formula	symmetry	method	remark	result	measured
9R-barium ruthenate	R-3m	BLYP	the same as without the splitting, since it is a metal in BLYP	highest phonon at Γ with LO-TO splitting 594 cm⁻¹	-
tungsten oxytetrachloride	I4	PBE+U	-	highest phonon at Γ with LO-TO splitting 882 cm⁻¹	-
beta-silver molybdate	-	r²SCAN, harmonic	-	highest phonon at Γ with LO-TO splitting 866 cm⁻¹	-
2H-SnS2	P-3m1	HSE06+D3	-	highest phonon at Γ with LO-TO splitting 373 cm⁻¹	-
AlB2-type MgB2	P6/mmm	DFT-PBE	the same as without the splitting, since it is a metal in PBE	highest phonon at Γ with LO-TO splitting 686 cm⁻¹	-
gamma-CuBr	F-43m	B3LYP	-	highest phonon at Γ with LO-TO splitting 147 cm⁻¹; LO phonon at Γ 147 cm⁻¹	zone-centre LO phonon = 169 cm⁻¹
sulvanite (Cu3VS4)	-	revPBE+D3	-	highest phonon at Γ with LO-TO splitting 446 cm⁻¹	-
Rb2ZrF6	P-3m1	PBE+D3	-	highest phonon at Γ with LO-TO splitting 562 cm⁻¹	-